DFT results

Calculations on MgSn₄Se₅ (R3̄m, no. 166) (-1% biaxial strain in the (0001) plane) with PBEsol yield a lowest optical phonon at the zone centre (negative if imaginary) of 42.12 cm⁻¹.

With HSE06, we obtain for MgAgZn₂ (P4/mmm, no. 123) (on the lattice of MgPdZn2) a lowest optical phonon at the zone centre (negative if imaginary) of 116.0 cm⁻¹.

Calculations on PbCd₂STe₂ (P3m1, no. 156) with LDA yield a lowest optical phonon at the zone centre (negative if imaginary) of 30.08 cm⁻¹.

Calculations on AgCu2AsSe4 (I-42m) with r2SCAN yield a lowest optical phonon at the zone centre (negative if imaginary) of 24.21 cm⁻¹, a mean lattice thermal conductivity at 300 K of 1.172 W/(m K), a lattice thermal conductivity across the c axis at 300 K of 1.248 W/(m K) and a mean lattice thermal conductivity at 300 K with a single isotope of each element of 1.175 W/(m K).